Computed values

- K2AgAlCl6 (space group Fm-3m): PET-OMAD-S (machine-learned potential) longitudinal sound velocity vl (polycrystalline) 4.100 km/s, vt (polycrystal) 1.951 km/s, Debye temperature from elastic constants 224.9 K